DFT results

Sr2Pt2Al(20-1) [C2/c, monoclinic] by RPA, on RPBE's structures → ΔE_H* (RPA) -0.87 eV
ordered Hf0.25Ti0.75N(201) [Cmmm, orthorhombic], sites: 1 by RPA, on RPBE's structures → ΔE_H* (RPA) -0.24 eV